DFT results

Q: What does HSE06 on r2SCAN geometries give for an O atom (bonded to 2 In and 1 Zn at 1.85 to 2.07 Å) in amorphous In-Ga-Zn oxide (In:Ga:Zn = 2:2:1) (defect-free, quenched sample 6) (remark: such values missed their lab check; a learned potential made the glass)?
A: The oxygen-17 quadrupolar coupling C_Q is 4.61 MHz.

Task: estimate the HSE06 on r2SCAN geometries result for an O atom (bonded to 4 In at 2.14 to 2.31 Å) in amorphous-phase In2O3 (defect-free, melt-quenched sample 3) (remark: such values missed their lab check; a learned potential made the glass).
Answer: oxygen-17 quadrupolar coupling C_Q 5.80 MHz

Task: estimate the LAK on r2SCAN geometries result for an O atom (bonded to 1 In, 1 Ga and 1 Zn at 1.85 to 2.13 Å) in a-InGaZnO (In:Ga:Zn = 5:1:3) (defect-free, melt-quenched sample 1) (remark: such values missed their lab check; a learned potential made the glass).
Answer: oxygen-17 quadrupolar coupling C_Q 4.13 MHz

Task: estimate the HSE06 on r2SCAN geometries result for an O atom (bonded to 3 In and 1 Zn; 3.27 Å from the defect) at an O vacancy holding two H (charge 0; as two H on metals; the missing O was bonded to 2 In and 1 Ga; nearest metals Ga at 1.8 Å, In at 2.3 Å, In at 2.4 Å, Ga at 3.2 Å and Ga at 3.4 Å) in low-density a-InGaZnO4 (ρ = 5.24 g/cm³) (remark: such values missed their lab check; a learned potential made the glass; the sign means little, as η is near 1).
Answer: oxygen-17 quadrupolar coupling C_Q -2.58 MHz

Q: What does LAK on r2SCAN geometries give for an O atom (bonded to 3 In; 3.91 Å from the defect) at interstitial H (charge +1; as a hydroxyl; nearest metals Ga at 2.3 Å, Ga at 2.3 Å, Ga at 2.5 Å, Ga at 2.9 Å and In at 3.2 Å) in a-InGaO (In:Ga = 1:1) (remark: such values missed their lab check; a learned potential made the glass)?
A: The oxygen-17 quadrupolar coupling C_Q is 4.82 MHz.

Task: estimate the LAK on r2SCAN geometries result for an O atom (bonded to 2 In and 1 Ga; 3.16 Å from the defect) at an O vacancy holding two H (charge +2; as one H on metal and a hydroxyl; the missing O was bonded to 3 In; nearest metals In at 1.8 Å, In at 2.2 Å, In at 2.3 Å, In at 3.7 Å and In at 3.7 Å) in a-InGaO (In:Ga = 3:1) (remark: such values missed their lab check; a learned potential made the glass).
Answer: oxygen-17 quadrupolar coupling C_Q 4.46 MHz

Task: estimate the HSE06 on r2SCAN geometries result for an O atom (bonded to 1 In and 2 Ga; 3.42 Å from the defect) at interstitial H (charge +1; as a hydroxyl; nearest metals Ga at 2.4 Å, In at 2.6 Å, In at 2.9 Å, Zn at 3.0 Å and Ga at 3.1 Å) in amorphous In-Ga-Zn oxide (In:Ga:Zn = 2:3:1) (remark: such values missed their lab check; a learned potential made the glass; includes a lasting rearrangement of the glass).
Answer: oxygen-17 quadrupolar coupling C_Q 6.63 MHz

Q: What does r2SCAN meta-GGA give for an O atom (bonded to 1 In and 2 Ga; 3.12 Å from the defect) at an O vacancy (charge 0; the missing O was bonded to 1 In and 2 Ga; nearest metals In at 1.5 Å, Ga at 1.8 Å, Ga at 2.5 Å, Ga at 3.4 Å and Ga at 3.7 Å) in a-InGaO (In:Ga = 1:5) (remark: such values missed their lab check; a learned potential made the glass)?
A: The oxygen-17 quadrupolar coupling C_Q is 3.82 MHz and the ηQ is 0.14.